First-principles data

When a Ga atom (bonded to 4 O; 3.71 Å from the defect) at an O vacancy holding one H (charge -1; as H on metal; the missing O was bonded to 2 In and 1 Zn; nearest metals In at 1.8 Å, In at 1.8 Å, Zn at 2.0 Å, Ga at 3.0 Å and Ga at 3.4 Å) in a-InGaZnO4 obtained at a quenching rate of 3 K ps⁻¹ is calculated with HSE06 on r2SCAN geometries (remark: such values missed their lab check; a learned potential made the glass; metals trap two of the electrons, and in HSE06 such forms are almost never as stable as charge +1), the nuclear quadrupole coupling constant C_Q of ⁷¹Ga is 17.0 MHz.